First-principles data

| Formula | Space group | Case | experiment | Theory | Remark | Result |
|---|---|---|---|---|---|---|
| V5Co | Cmmm | - | - | OFR2 | - | calculated band-gap energy 0.00 eV |
| Sc4AuCu2Zn | R-3m | - | - | LDA | - | cell volume per atom 16.7 Å³/atom |
| Cs2NaVI6 | P-3m1 | +4.5% shear strain between [1-100] and [0001] | - | r2SCAN+SOC | doubtful: the run may have ended in a false, metastable or unconverged electronic or spin state | average DOS within approximately ±0.2 eV of the Fermi level 0.558 states/eV per atom |
| HgCN2 | R-3m | - | HgCN2 (phase not stated): formation enthalpy 276 kJ/mol (298 K) | PET-OMAD-S (machine-learned potential) | - | formation energy from the elements 0.44 eV atom⁻¹ |